hybrid DFT (HSE06) gives Sc$_{2}$AlO [#194] an incompressibility of 116 GPa.
DFT-PBEsol gives Sc$_{2}$CuAgSn$_{2}$S$_{6}$ [#8] (+2% [100] uniaxial strain) (remark: doubtful) a mean clamped-ion dielectric constant of 12.02 and a polarization-averaged long-wavelength refractive index of 3.467.
HSE06@PBE gives calcite-type GaBO$_{3}$ (+0.8% [0001] uniaxial strain) a calculated lowest direct band-gap energy E$_{dir}$ of 5.980 eV.
DD-r2SCANH predicts that CuAu-ordered Ga$_{0.5}$Al$_{0.5}$N [#115] (+3.38% shear deformation between [100] and [001]) has a calculated bandgap of 4.70 eV.